Simulation summary

crystal & symmetry & system & theory & remark & formation enthalpy [eV] \\
\hline
Ba2ScPbO6 & Fm-3m & neutral H interstitial, 40-atom cell, from the pure elements & PET-OMAD-S (machine-learned potential) & - & -2.26 \\
monoclinic Ge$_{8}$S$_{3}$Se$_{4}$Te & Pm & point defect Vac$_{\mathrm{Se}}^{×}$ (site 4 of 4), 32-atom supercell, referenced to the pure elements & PET-OMAD-S (machine-learned potential) & doubtful: it includes the strain energy of another functional's geometry & 2.31 \\